Crystal & Space group & System & Functional & Remark & Result \\
\hline
Hf$_{3}$CrAl$_{2}$C$_{2}$ & P3m1, no. 156 & neutral oxygen interstitial (O$_{i}$), 32 atoms per supercell & mBEEF & - & N(E) within ~0.4 eV of E$_{F}$ 0.322 states/eV per atom; spin polarization near the Fermi level 2.61 %; total spin magnetic moment of the cell 8.139 Bohr magnetons; maximum spin magnetic moment on a single atom 2.497 Bohr magnetons \\
Nb$_{4}$InGaB$_{2}$ & P$\bar{6}$m2, no. 187 & substitutional mercury impurity at the gallium site (Hg$_{Ga}$), 1 in every 4 substituted & DFT (r2SCAN) & - & N(E) within ~0.4 eV of E$_{F}$ 0.330 states/eV per atom \\
Nb3Te4 & P63/m & In substituting for Nb, 1 in 18 & DFT (LDA) & - & N(E) within ~0.4 eV of E$_{F}$ 0.479 states/eV per atom \\
Pd$_{3}$S & Cmcm, no. 63 & substitutional molybdenum impurity at the palladium site (Mo$_{Pd}$) (10-fold site), 1 in every 24 substituted & optB88-vdW & - & N(E) within ~0.4 eV of E$_{F}$ 0.588 states/eV per atom \\
Ta3Nb5N8 & P-6m2 & C substituting for N (site 1 of 4), 12.5% C & DFT (r2SCAN) & - & N(E) within ~0.4 eV of E$_{F}$ 0.220 states/eV per atom \\
Cr$_{5}$Te$_{4}$Se$_{4}$ & C2/m, no. 12 & substitutional bromine impurity at the tellurium site (Br$_{Te}$), 1 in every 8 substituted & DFT (r2SCAN) & - & N(E) within ~0.4 eV of E$_{F}$ 0.262 states/eV per atom; spin polarization near the Fermi level 70.71 %; total spin magnetic moment of the cell 29.24 Bohr magnetons; maximum spin magnetic moment on a single atom 3.296 Bohr magnetons \\
Zr$_{6}$C$_{5}$ & C2/m, no. 12 & neutral boron interstitial (B$_{i}$), 33 atoms per supercell & DFT (r2SCAN) & - & N(E) within ~0.4 eV of E$_{F}$ 0.243 states/eV per atom \\
Zr$_{3}$Ta$_{4}$C$_{7}$ & C2/m, no. 12 & substitutional scandium impurity at the zirconium site (Sc$_{Zr}$) (site 1 of 2), 1 in every 9 substituted & DFT (PBEsol) & - & N(E) within ~0.4 eV of E$_{F}$ 0.261 states/eV per atom \\
Li$_{2}$Ta$_{3}$N$_{5}$ & C2/m, no. 12 & - & DFT (r2SCAN) & - & N(E) within ~0.4 eV of E$_{F}$ 0.165 states/eV per atom \\
Mg$_{2}$La$_{3}$Al$_{7}$ & R$\bar{3}$m, no. 166 & neutral lanthanum vacancy (V$_{La}$) (20-fold site), 48 atoms per supercell & hybrid DFT (HSE06) & - & N(E) within ~0.4 eV of E$_{F}$ 0.297 states/eV per atom \\
Heusler-type Mn$_{3}$Si & - & neutral silicon vacancy (V$_{Si}$), 32 atoms per supercell & DFT (LDA) & doubtful: the cells may be in different spin or electronic states, so their differences needn't come from the stated change & N(E) within ~0.4 eV of E$_{F}$ 1.246 states/eV per atom; spin polarization near the Fermi level 23.30 %; total spin magnetic moment of the cell 20.43 Bohr magnetons; maximum spin magnetic moment on a single atom 1.882 Bohr magnetons \\
Ta$_{3}$CN$_{2}$ & P$\bar{6}$m2, no. 187 & substitutional silicon impurity at the carbon site (Si$_{C}$), 1 in every 8 substituted & HISS & - & N(E) within ~0.4 eV of E$_{F}$ 0.291 states/eV per atom \\